First-principles data

compound	symmetry	case	functional	remark	result	observed
Ga3AlAs4	P3m1	substitutional Te impurity at the As site (site 6 of 8), 1 in every 24 substituted	WC	-	calculated widest gap in the density of states around E_F 0.428 eV; calculated highest occupied to lowest unoccupied eigenvalue gap 0.000 eV	Ga0.75Al0.25As (alloy, F-43m): band gap = 1.81 eV (film, 300 K, direct, reflectivity)
lithium sulfate	Cmcm	-	HSE06 hybrid DFT	-	calculated widest gap in the density of states around E_F 8.300 eV; calculated highest occupied to lowest unoccupied eigenvalue gap 8.300 eV	-
Cs2NiAs2	C2/c	-	HSE06 hybrid DFT	-	calculated widest gap in the density of states around E_F 1.592 eV; calculated highest occupied to lowest unoccupied eigenvalue gap 1.592 eV	-
CuBiIn4Se8	R3m	-	HISS	-	calculated widest gap in the density of states around E_F 0.346 eV; calculated highest occupied to lowest unoccupied eigenvalue gap 0.346 eV	-
beta-Sr2SiO4	P21/c	-	HSE06 hybrid DFT	-	calculated widest gap in the density of states around E_F 6.310 eV; calculated highest occupied to lowest unoccupied eigenvalue gap 6.310 eV	-
Cs3Na3As2	R-3m	substitutional Pb impurity at the Na site, 1 in every 12 substituted	HISS	-	calculated widest gap in the density of states around E_F 0.665 eV; calculated highest occupied to lowest unoccupied eigenvalue gap 0.665 eV	-
Ag2SiS3	P2_1/c	substitutional Pt impurity at the Ag site (4-fold site), 1 in every 8 substituted	GGA-PBEsol	-	calculated widest gap in the density of states around E_F 0.873 eV; calculated highest occupied to lowest unoccupied eigenvalue gap 0.000 eV	-
potassium chromite	C2/m	substitutional Pt impurity at the Cr site, 1 in every 8 substituted	r2SCAN+SOC	-	calculated widest gap in the density of states around E_F 1.246 eV; calculated highest occupied to lowest unoccupied eigenvalue gap 1.246 eV	-
AgAlSe2O8	C2/m	Ge substituting for Al, 1 in 4	DFT-LDA	-	calculated widest gap in the density of states around E_F 1.051 eV; calculated highest occupied to lowest unoccupied eigenvalue gap 0.000 eV	-
Cd5ZnS4Te2	P3m1	-	M05	-	calculated widest gap in the density of states around E_F 1.620 eV; calculated highest occupied to lowest unoccupied eigenvalue gap 1.620 eV	-
InAlP2	P-4m2	neutral P-on-In antisite, 32-atom cell	HSE06@PBE	-	calculated widest gap in the density of states around E_F 0.840 eV; calculated highest occupied to lowest unoccupied eigenvalue gap 0.634 eV	Al0.5In0.5P (alloy, F-43m): smallest direct gap = 2.61 eV (film, 6e+17 carriers per cm³, p-type cladding layer in laser structure, photoreflectance)
Be2Zn4SSe5	P3m1	neutral Se-on-S antisite, 48-atom cell	HSE06 hybrid DFT	-	calculated widest gap in the density of states around E_F 2.908 eV; calculated highest occupied to lowest unoccupied eigenvalue gap 2.908 eV	-
In3Ga2Al3P8	Cm	substitutional Cd impurity at the In site (site 2 of 3), 1 in every 6 substituted	HSE06 hybrid DFT	-	calculated widest gap in the density of states around E_F 1.716 eV; calculated highest occupied to lowest unoccupied eigenvalue gap 0.000 eV	-
Na2ThAs2	P-3m1	neutral Th vacancy, 45-atom cell	HSE06 hybrid DFT	-	calculated widest gap in the density of states around E_F 1.095 eV; calculated highest occupied to lowest unoccupied eigenvalue gap 0.000 eV; total magnetic moment per cell 4 μB; largest on-site spin moment 0.380 μB	-
KNaSn2Cl6	R3	neutral Na-on-Sn antisite (6-fold site), 30-atom cell	HISS	-	calculated widest gap in the density of states around E_F 2.427 eV; calculated highest occupied to lowest unoccupied eigenvalue gap 1.137 eV; total magnetic moment per cell 1 μB; largest on-site spin moment 0.311 μB	-
In3GaAl2As6	Cm	neutral Ga on the Al site (site 1 of 2), cell size N_atoms = 36	r2SCAN meta-GGA	-	calculated widest gap in the density of states around E_F 0.747 eV; calculated highest occupied to lowest unoccupied eigenvalue gap 0.747 eV	-
InAl7As7Sb	Cm	neutral As vacancy (site 7 of 7), 48-atom cell	GGA-PBEsol	-	calculated widest gap in the density of states around E_F 0.306 eV; calculated highest occupied to lowest unoccupied eigenvalue gap 0.000 eV	-
Fr5CuO2Po	P4/mmm	-	HSE06 hybrid DFT	-	calculated widest gap in the density of states around E_F 1.353 eV; calculated highest occupied to lowest unoccupied eigenvalue gap 1.353 eV	-
TlAsTe2	R3m	neutral Tl vacancy, cell size N_atoms = 28	GGA-PBEsol	-	calculated widest gap in the density of states around E_F 0.397 eV; calculated highest occupied to lowest unoccupied eigenvalue gap 0.000 eV	undoped TlAsTe2 (amorphous): optical gap = 0.62 eV (300 K)
La2NbO5	I4/m	substitutional Ta impurity at the Nb site, 1 in every 4 substituted	r2SCAN0	-	calculated widest gap in the density of states around E_F 3.610 eV; calculated highest occupied to lowest unoccupied eigenvalue gap 3.610 eV	-
CaOBr	-	substitutional Se impurity at the Br site in a sheet, 1 in every 8 substituted	AM05	-	calculated widest gap in the density of states around E_F 1.671 eV; calculated highest occupied to lowest unoccupied eigenvalue gap 0.000 eV	-
Cd3HgSe2Te2	Cmm2	substitutional As impurity at the Te site, 1 in every 8 substituted	HSE06 hybrid DFT	-	calculated widest gap in the density of states around E_F 0.796 eV; calculated highest occupied to lowest unoccupied eigenvalue gap 0.000 eV	-
KTlTe2	I4/mcm	substitutional Sb impurity at the Te site, 1 in every 16 substituted	HSE06 hybrid DFT	doubtful	calculated widest gap in the density of states around E_F 0.748 eV; calculated highest occupied to lowest unoccupied eigenvalue gap 0.748 eV	-
Ga2B5P6Sb	R3m	neutral Sb on the Ga site (3-fold site), cell size N_atoms = 42	HSE06 hybrid DFT	-	calculated widest gap in the density of states around E_F 0.255 eV; calculated highest occupied to lowest unoccupied eigenvalue gap 0.255 eV	-